Computed values

## Ir(111)-supported Sb3 cluster, most stable flat-lying geometry
r2SCAN+rVV10 results
closest Sb···Sb contact within the cluster: 3.48 Å
d_min(Ir_surf): 2.58 Å
Q_Bader of the cluster: 1.62 e
cluster-projected net spin moment, Hirshfeld scheme: 0.0 Bohr magnetons
adhesion energy of the cluster to the support, without cluster relaxation energy (positive = attractive): 12.33 eV

## adsorbed antimony cluster of 3 atoms on clean RuAl(110), energetically preferred 3D or upright adsorption geometry
GGA-PBEsol results
closest Sb···Sb contact within the cluster: 2.75 Å
d_min(Ru_surf): 2.53 Å
Q_Bader of the cluster: 0.14 e
cluster-projected net spin moment, Hirshfeld scheme: 0.0 Bohr magnetons
adhesion energy of the cluster to the support, without cluster relaxation energy (positive = attractive): 5.51 eV